First-principles data

With r²SCAN, we obtain for tetragonal Mg6Cd2SeS7(118) in #115 an ionization potential of 6.10 eV.
With phonons alone in PBEsol, with the spins held in order, at 300 K, we obtain for cubic Fe3Pd in #223 a resistivity due to electron-phonon scattering at 300 K of 5.11 μΩ cm and a phonon-limited electron mean free path at 300 K of 44.8 nm.
With r2SCANh, we obtain for orthorhombic InGa2N3 in #36 (remark: without LO-TO splitting) a maximum zone-center phonon frequency (no LO-TO splitting) of 683 cm-1.
With r2SCAN+U+rVV10, we obtain for trigonal AlTiCl6 in #162 (temperature: 300, grain: 20) (remark: without scattering by spins) a largest eigenvalue of κ_lat (r2SCAN+U, phonon BTE, T = 300 K) of 14.95 W/mK, a κ_l,avg (300 K, isotopically pure, BTE, r²SCAN+U) of 5.64 W/mK, a κ_L along a at 300 K (BTE, r2SCAN+U) of 0.79 W/mK, a b-axis lattice thermal conductivity κ_l at T = 300 K from Boltzmann transport theory at the r²SCAN+U level of 0.79 W/mK and a lattice thermal conductivity along the c axis at 300 K (BTE, r2SCAN+U) of 14.95 W/mK.